Simulation summary

At the DFT (LDA) level, a 2D sheet of Hf₂VS₄Se₂ in Cm (1 layer) shows a net magnetic moment of 0.1 μB/atom.

According to DFT-PBEsol, spinel Cr₂MnO₄ (remark: not the ground state) has a net magnetic moment of 1.6 μB/atom. Experiment gives it a saturation moment per atom of 0.171 μB (spinel, 4 K).